Calculated properties

HSE06 run on TiCoGe (P63/mmc) finished: energy of formation = -0.38 eV/atom
AM05 run on Ni3AgCu2Al2 (Pmmm), on the lattice of Pt3AgCu2Al2 finished: density of states within about 0.2 eV of the Fermi level = 0.500 states/eV per atom
HSE03 run on Fe6CAs2 (P-31m), at 10 GPa finished: theoretical band gap = 0.00 eV
WC run on MgSn2Sb2 (Cmc21) (remark: doubtful: it includes the strain energy of another functional's geometry) finished: energy of formation = -0.08 eV/atom
PET-OMAD-S (machine-learned potential) run on Nb4W2Mo3 (P-3m1) finished: lowest optical phonon at the zone centre (negative if imaginary) = 99.17 cm⁻¹
r2SCAN run on TaNbMn2Cr2 (Imm2) (remark: doubtful) finished: energy of formation = 0.05 eV/atom
r2SCANh run on MgGeZnSe3 (P3m1), at 1 GPa finished: theoretical band gap = 0.61 eV
rVV10 run on C5H4N2Se2 (P21/m), -1% (010) biaxial strain finished: energy relative to the unstrained cell = 0.494 meV/atom, mean in-plane stress, positive in tension = -0.676 GPa
r2SCAN run on ScPd8 (I4/mmm) finished: density of states within about 0.2 eV of the Fermi level = 0.999 states/eV per atom
r2SCAN+rVV10 run on CdAt2 (I-42d) finished: hole mass (harmonic mean over directions) = 0.598 m_e
HSE06 run on Mg4SSe2Te (Ama2) finished: energy of formation = -1.32 eV/atom
PBEsol run on Y3Ga2Al2N7 (R3m) finished: volume = 11.2 Å³/atom
SevenNet-0+D3(BJ) (machine-learned potential) run on C4H2N2O4 (P21/c), at 4.5 GPa finished: lowest optical phonon at the zone centre (negative if imaginary) = 109.7 cm⁻¹
SevenNet-0 (machine-learned potential) run on SrInAgSSe2 (Cmcm) finished: volume = 24.7 Å³/atom
HSE06 run on Cu2Ni3Sn2 (C2/m), at 9 GPa finished: density of states within about 0.2 eV of the Fermi level = 0.304 states/eV per atom
r2SCAN+D3(BJ) run on PtV2Te6 (C2/m) finished: energy of formation = -0.38 eV/atom
LC-ωPBE run on ZnPb2SnS4 (C2/m) (remark: doubtful: the step to a band edge, which was taken from another method's bands, may not hold here) finished: theoretical band gap = 4.57 eV
r2SCAN run on Cs2HfF4Br2 (C2/m), +2% (001) biaxial strain finished: volume = 28.9 Å³/atom
SG4 run on NiRh2Cu5 (Pmmm) finished: theoretical band gap = 0.00 eV
r2SCAN run on CaAgAs2 (P4/nmm) (remark: doubtful: it relaxed to a cell whose proportions differ from the given one's by over 8%) finished: volume = 21.7 Å³/atom
GLLB-SC run on Al2SSe2 (Cc), under uniaxial strain of -0.5% in the [001] direction finished: hole mass (harmonic mean over directions) = 0.935 m_e
r2SCAN run on YPdAu4 (F-43m) finished: theoretical band gap = 0.00 eV
LAK run on PtPdSi (P4/nmm) (remark: doubtful: it includes the strain energy of another functional's geometry) finished: energy relative to the Pnma structure = 82.41 meV/atom
PBEsol run on Ta3FePt (Cmme), keeping the Ta3FeNi lattice finished: density of states within about 0.4 eV of the Fermi level = 0.794 states/eV per atom, spin polarisation near the Fermi level = -8.92 %, largest spin moment on one atom = 1.902 μB
HSE06 run on Pt2Cu3 (I4/mmm) finished: bulk modulus = 175 GPa
DD-RSH-CAM run on InAl3P2As2 (Cmm2) finished: theoretical smallest direct gap = 2.004 eV
HSE06 run on Ga2AlSbSe3 (Cm) finished: density = 4.559 g/cm³, mean distance to the nearest neighbour = 2.420 Å, lattice constant a = 13.69 Å, lattice constant b = 4.006 Å, lattice constant c = 7.063 Å, β of the conventional cell = 99.19 °
SevenNet-l3i5 (machine-learned potential) run on Mg3Al2S5Se (R3) finished: elastic constant C44 = 16.42 GPa, Poisson's ratio (Hill average) = 0.305, longitudinal speed of sound in a polycrystal = 5.274 km/s, transverse speed of sound in a polycrystal = 2.792 km/s, elastic Debye temperature = 321.8 K
r2SCAN+D3(BJ) run on PtTaS2Se2 (C2/m) finished: mean distance from the Pt site to its 6 nearest neighbours = 2.500 Å
TM run on cubic trivanadium silicide, +0.75% [110]/[001] shear strain (remark: doubtful: the cell isn't fully relaxed) finished: density of states within about 0.2 eV of the Fermi level = 1.471 states/eV per atom, energy relative to the unstrained cell = 0.865 meV/atom, shear stress = 0.531 GPa
PBEsol run on KCO2H (Cmcm) finished: theoretical smallest direct gap = 4.173 eV
r2SCAN run on HgPb3Se2Te2 (Cmmm), -2.4% (010) biaxial strain (remark: doubtful) finished: energy relative to the unstrained cell = 16.63 meV/atom